First-principles data

Task: estimate the PBEsol result for Sn substituting for As (next to 1 Al and 3 Ga) in CuPt-ordered GaAlAs2 (R3m) (1 in 14).
Answer: calculated max. energy gap near E_F 0.745 eV and calculated energy separation between the highest filled and lowest empty states 0.000 eV

Q: What does r2SCAN give for a sheet of AlGaCl6?
A: The valence band maximum below the vacuum level is 8.3 eV.

Task: estimate the WC result for RhIrO4 (No. 65).
Answer: density of states N(E) averaged over approximately E_F ± 0.4 eV 0.513 states/eV per atom

Task: estimate the PW91 result for Al6ZnAgHf4 (No. 12).
Answer: calculated E_g 0.0 eV

Q: What does PBE give for the (010) surface of TiRuO4 (Cmmm) (10.0 Å film)?
A: The average nearest-neighbor distance is 1.924 Å, the geometric slab thickness excluding atomic radii is 9.216 Å and the min. internuclear distance is 1.824 Å.

Q: What does r2SCAN give for NaTh3 (Pm-3m)?
A: The density is 9.354 g/cm^3, the average nearest-neighbor distance is 3.560 Å, the average distance between Th and its 12 nearest neighbours is 3.560 Å and the average distance between Na and its 12 nearest neighbours is 3.560 Å.

Q: What does MACE-MPA-0 (machine-learned potential) give for a (110)-oriented surface of NiPdCoMn (No. 25) (6.4 Å film)?
A: The specific surface energy is 1.5 J/m2.

Task: estimate the mBJ result for a neutral hydrogen-site vacancy (site 2 of 2) in LiHS (lithium hydrosulfide) (No. 26) (24-atom cell).
Answer: total spin magnetic moment of the cell 1 Bohr magnetons and largest on-site spin moment 0.480 Bohr magnetons

Task: estimate the r2SCAN result for a (11-20)-oriented surface of CaCN2 (calcium cyanamide) (No. 166) (5.6 Å film).
Answer: average nearest-neighbor distance 1.509 Å, geometric slab thickness excluding atomic radii 3.539 Å and min. internuclear distance 1.226 Å

Q: What does PBEsol give for a (100)-oriented surface of NiCaGeH (No. 129) (7.9 Å film)?
A: The geometric slab thickness excluding atomic radii is 6.147 Å and the min. internuclear distance is 2.230 Å.

Q: What does HSE06@PBE give for a (110)-oriented surface of zinc blende tin carbide (No. 216) (10.8 Å film, hydrogen-capped)?
A: The conduction band minimum below the vacuum level is 2.5 eV.

Task: estimate the PBE result for the (11-20) surface of VSe (P63/mmc) (5.5 Å film) (remark: not the ground state).
Answer: magnetization M 0.3 Bohr magnetons per atom